When the reaction SiH2(g) → SiH2* (addition to dangling bonds; the Si atom bridges the two sites) at the two atoms of one dimer (bare C and bare C) on diamond(001)-2×1 with H on all other surface sites (1.01 nm² cell) is calculated with ωB97M-V//r2SCAN+rVV10 (remark: not checked against measurements; a structure isn't fully relaxed), the reaction energy (from the separated reactants to the product) is -4.04 eV.

We ran r2SCAN on anatase TiO2 (I41/amd) doped with W on 3.12% of the Ti sites (9.1×10²⁰ cm⁻³) (periodic array of neutral dopants, at the undoped r2SCAN lattice, site symmetry -42m) (remark: not checked against measurements) and found that its mean nearest-neighbor distance of W is 1.920 Å, its shortest nearest-neighbor distance of W is 1.904 Å, its longest nearest-neighbor distance of W is 1.951 Å, its displacement of W from the lattice site is 0.00 Å and its mean nearest-neighbor distance of the replaced atom in the undoped host is 1.951 Å.

We ran r2SCAN+rVV10//rev-vdW-DF2 on the reaction SiCH3* + H* → CH4* + Si* on Mo/Si-terminated tetragonal MoSi2(110) (remark: not checked against measurements) and found that its reaction energy (each species adsorbed separately) is 0.03 eV.

We ran r2SCAN with half a core hole on an O atom (neighbours Zn at 1.94 Å (which has 4 O), Zn at 1.95 Å (4 O), Zn at 2.02 Å (4 O), In at 2.23 Å (6 O); 3.99 Å from the defect) at an O vacancy (charge 0; the missing O was bonded to 2 In and 2 Zn; nearest metals In at 1.2 Å, Zn at 2.0 Å, In at 2.5 Å, Zn at 2.7 Å and Zn at 3.6 Å) in amorphous In-Zn-O with In:Zn = 1:5 (1 eV broadening, energy scale calibrated to ZnO's measured peak) (remark: not checked against measurements; a learned potential made the glass) and found that its peak cross-section of the O K-edge absorption (1st of 3 peaks) is 0.95 Mb, its peak cross-section of the O K-edge absorption (2nd of 3 peaks) is 1.24 Mb and its peak cross-section of the O K-edge absorption (3rd of 3 peaks) is 0.48 Mb.

We ran ωB97M-V/C-PCM//B3LYP-D4 on the aqueous-phase reaction of F⁻ with Si(SiH3)F2-SiH3 (Si cluster model) that breaks the Si-Si bond (1 further explicit water, etchant at 1 mol/L, associative path) (remark: this method missed its lab check; no saddle was found, so a constrained structure stands in for it; with so few waters the separated reactants lie too high, so the etchant seems too reactive) and found that its Gibbs energy of the third transition state relative to the separated reactants (Si-O forms and H transfer, 25 °C) is 5.2 kJ/mol.

We ran r2SCAN+rVV10 on adsorbed ZrCl4 on bare Nb(110) (coverage 0.81 per nm², intact) (remark: this method missed its lab check; partly dissociated, with a bond stretched by over 18%) and found that its adsorption energy (negative if bound) is -4.13 eV.

When a C atom (bonded to H and 2 C) of intact adsorbed CpH on clean (010) face of orthorhombic NiSi (Pnma, shortest axis b) (coverage 0.89 per nm²) is calculated with r2SCAN ΔSCF on r2SCAN+rVV10 geometries (remark: its lab check passed, but had no case like this; the thin slab distorts; the surface is metastable, as it has a lower form), the core-level C 1s binding energy (from the Fermi level, calibrated to one measured line) is 284.01 eV.

We ran harmonic transition-state theory on RPBE//rev-vdW-DF2 on the reaction MoH2(EtCp)2* + O* → MoH2(EtCp)* + cyclo[C(CH2CH3)(O)CHCHCHCH]* on Mo(110) precovered with 9.1 O per nm² (1.75 nm² cell) (remark: an adsorbate's ring lies on the surface, and has nearly left its metal; the barrier may be too low, as DFT didn't follow the whole path; DFT didn't follow the whole path; may be too fast, as any rise to the separated fragments isn't counted) and found that its log10 of the forward rate constant in s⁻¹ (200 °C, per site at unit coverages) is -10.0, its log10 of the forward rate constant in s⁻¹ (300 °C, per site at unit coverages) is -6.2 and its log10 of the forward rate constant in s⁻¹ (400 °C, per site at unit coverages) is -3.5.

When Mg on Al's site next to interstitial H in wurtzite AlN (P63mc) (charge +1, spin 1/2, about Cs symmetry, nucleus: N with 3 Al at 1.91 Å and 1 Mg at 2.23 Å, with the most spin) is calculated with HSE06, the net p spin on the atom (in its PAW sphere) is 0.415 electrons.

We ran r2SCAN+rVV10 on the reaction Ba(CH3)2* → Ba vacancy + Ba(CH3)2(g) at a top Ba atom (originally bonded to 7 F) on (111) BaF2 (1.48 nm² cell) (remark: not checked against measurements) and found that its desorption energy of the etch product is 5.44 eV.

We ran rev-vdW-DF2//r2SCAN+rVV10 on the reaction SnI2* + 2 F* → Sn vacancy + SnF2I2(g) at a top Sn atom (originally bonded to 6 F) on (001) SnF4 (1.65 nm² cell) (remark: not checked against measurements; a state may be metastable) and found that its desorption energy of the etch product is 2.07 eV.

When the N-B pair (N_i–B_Ga) in wurtzite gallium nitride (P6_3mc) (charge 0, Cs symmetry, local vibrational mode: the 2nd highest of 10, shared by the defect's N and B) is calculated with r2SCAN, the share of the mode's kinetic energy (on the defect's B) is 0.59, the share of the mode's kinetic energy (on the defect's N) is 0.17, the share of the mode's kinetic energy (on an N 1.36 Å from the defect's N) is 0.17, the share of the mode's kinetic energy (on an N 1.66 Å from the defect's B) is 0.03 and the angle of the motion from the c axis (for the defect's B) is 88 degrees.

When the aqueous cleavage of the Si-Ge bond of Si(OH)2-Ge on an edge of a ten-atom cage cut from silicon and capped with H, as on a (100) face, with Si elsewhere (a cluster model of SiGe) by HF (3 further explicit waters, etchant at 1 mol/L, associative path) is calculated with LC-ωPBE-D3(BJ)/SMD//B3LYP-D4 (remark: this method missed its lab check; the change with temperature is unreliable; ωB97M-V's barriers for Ge and SiGe are far above those from measured etch rates), the log10 of the Eyring rate per bond in s⁻¹ (80 °C, 1 mol/L of etchant) is 2.5.

We ran ωB97M-V/SMD//B3LYP-D4 on the aqueous cleavage of the Si-O bond of Si(OH)3-OB(OH)3⁻ (a cluster model of borosilicate glass) by two HF (3 further explicit waters, etchant at 1 mol/L, its parts already together, associative path) (remark: this method missed its lab check) and found that its electronic energy of the reactant complex relative to the separated reactants is -89.6 kJ/mol, its electronic energy of the first transition state relative to the separated reactants (Si-F forms) is -52.3 kJ/mol, its electronic energy of the first intermediate relative to the separated reactants (adduct) is -59.3 kJ/mol, its electronic energy of the second transition state relative to the separated reactants (H transfer) is -37.5 kJ/mol, its electronic energy of the second intermediate relative to the separated reactants (adduct) is -79.6 kJ/mol and its electronic energy of the third transition state relative to the separated reactants (Si-O breaks) is -78.1 kJ/mol.

When reacted F2 (split into 2 × F (on Si)) on Si0.5Ge0.5(100) surface with OH bound to the Si atom and H to the Ge atom of each dimer, on alternating sides of the row (coverage 0.82 per nm²) is calculated with r2SCAN on r2SCAN+rVV10 geometries (remark: one random arrangement of the alloy; other products may be lower), the shift of the vacuum level by the adsorbate (relative to the adsorbate-free surface) is 0.45 eV.

When a Zn atom (bonded to 5 O; 3.99 Å from the defect) at an O vacancy (charge +2; the missing O was bonded to 2 Ga and 2 Zn; nearest metals Ga at 2.1 Å, Zn at 2.2 Å, Zn at 2.3 Å, Ga at 2.4 Å and In at 3.4 Å) in a-InGaZnO4 (cooling rate 3 K/ps) is calculated with r2SCAN (remark: such values missed their lab check; a learned potential made the glass), the quadrupole coupling C_Q of ⁶⁷Zn is -21.6 MHz and the field-gradient asymmetry η is 0.17.

We ran harmonic transition-state theory on optB88-vdW//rev-vdW-DF2 on the reaction Ta((CH3)3CN)(N(CH3)2)(NH)* + H* → Ta((CH3)3CN)(NH)* + HN(CH3)2* on N-terminated ε-TaN(10-11) (remark: the same calculation in rev-vdW-DF2 missed its lab check on barriers; the saddle is only one stage's, and another may be higher; DFT didn't follow the whole path) and found that its log10 of the forward rate constant in s⁻¹ (200 °C, per site at unit coverages) is -14.0, its log10 of the forward rate constant in s⁻¹ (300 °C, per site at unit coverages) is -9.2, its log10 of the forward rate constant in s⁻¹ (400 °C, per site at unit coverages) is -5.8 and its log10 of the backward rate constant in s⁻¹ (300 °C, per site at unit coverages) is 2.4.

We ran r2SCAN-D4//ωB97X-D3(BJ) on the gas-phase dissociative ionization e⁻ + CoCp(SMe2) → Co(SMe2)⁺ + Cp + 2 e⁻ (remark: not checked against measurements) and found that its thermochemical threshold energy at 0 K is 9.66 eV.

We ran DD-RSH-CAM on a Mo substitutional on Ba in rhombohedral barium titanate (remark: this charge state isn't settled) and found that its distance from the Mo atom to its nearest neighbour, O (charge +4) is 1.63 Å, its displacement of the Mo atom from the lattice site (charge +4) is 1.19 Å, its distance from the Mo atom to its nearest neighbour, O (charge +3) is 1.62 Å, its displacement of the Mo atom from the lattice site (charge +3) is 1.11 Å, its distance from the Mo atom to its nearest neighbour, O (charge +2) is 1.96 Å and its displacement of the Mo atom from the lattice site (charge +2) is 1.16 Å.

When the reaction of TaHI4 with H2 to form TaH2I3 and HI in the gas phase is calculated with PW6B95-D3(BJ)//ωB97X-D3(BJ) (remark: the same calculation in ωB97M-V missed its lab check on transition metals' reaction enthalpies), the reaction enthalpy at 298 K is 130.0 kJ/mol.

When the recoil ejection of SiH2F from the surface of (110) face of silicon with every top atom singly terminated by hydrogen and a subsequent HF loading of 3.2 nm⁻² (kick along the outward normal to the group SiH2F as a whole, which has 1 Si-Si bond to the surface and whose Si lies 0.95 Å below the highest atom, 1.25 nm² cell at 0 K) is calculated with r2SCAN (remark: Bader's method divides the host's own bonds unreliably), the Bader charge of the kicked Si (before the kick) is 2.02 e and the mean Bader charge of the Si bonded to it (before the kick) is 0.65 e.

We ran HSE06 on r2SCAN+rVV10 geometries on Ga:ZrO2 in the antipolar Pbca phase, 6.25 cation% Ga, with compensating V_O on 1.56% of O sites (clamped to the polar phase's (001) plane at -1% biaxial strain, in its own lowest orientation, one quasi-random Zr30Ga2O63 cell) (remark: not checked against measurements) and found that its energy relative to the polar Pca21 film is 4.8 meV per formula unit.

When the reaction Cu(P(CH3)3)(acac)* → Cu(P(CH3)3)* + acac* on Al-terminated θ-CuAl2(001) precovered with 15.9 Al per nm² (1.83 nm² cell, acac: acetylacetonate) is calculated with rev-vdW-DF2 (remark: this method missed its lab check on clean surfaces' barriers; an adsorbed state may be short-lived; the saddle has no imaginary mode on a rigid slab), the activation barrier from the adsorbed reactant is 0.04 eV.

When the band of the wag of CH2 bonded to two C (2 modes per cell) at the reacting site after the step Ru(EtCp)2 → C14H17Ru* + H* (Ru(EtCp)2 dissociates at a C-H bond of an ethyl's CH3) on iridium(111) carrying a quarter monolayer of oxygen in fcc hollows, (2×2) (1.0 nm² cell) is calculated with PBEsol (remark: such values missed their lab check in r2SCAN+rVV10; the product may have lower forms), the harmonic wavenumber (intensity-weighted mean) is 1265 cm-1.